{"compound": "gaseous AlCl(NH3)", "system": "name: amminechloroaluminium", "method": "CCSD(T)//ωB97X-D3(BJ)", "remark": "not checked against measurements; the ion is at best metastable; a dipole-bound anion wouldn't show in this basis", "adiabatic electron affinity (optimised anion fragmented but still loosely held together) [eV]": -0.12}
{"compound": "gaseous ZnMe(NH3)", "system": "name: ammine(methyl)zinc", "method": "ωB97M-V//ωB97X-D3(BJ)", "remark": "not checked against measurements", "adiabatic electron affinity (optimised anion fragmented but still loosely held together) [eV]": 0.78}
{"compound": "gaseous Si(nPr)Cl", "system": "name: chloro(propyl)silicon", "method": "B2GP-PLYP-D3(BJ)//ωB97X-D3(BJ)", "AEA [eV]": 0.91}
{"compound": "gaseous AlH2(NCMe)", "system": "name: (acetonitrile)dihydridoaluminium", "method": "ωB97M-V//ωB97X-D3(BJ)", "remark": "not checked against measurements", "AEA [eV]": 0.71}